## gaseous SnCl3(dmae)⁻, doublet, anion of: trichloro(2-dimethylaminoethoxo)tin
ωB97X-D3(BJ) results
Cl-Sn-N bond angle (min.): 84 deg
largest Cl–Sn–N bond angle: 169 deg
Cl-Sn-O bond angle (min.): 94 deg
largest Cl–Sn–O bond angle: 98 deg
angle subtended at Sn by N and O: 75 deg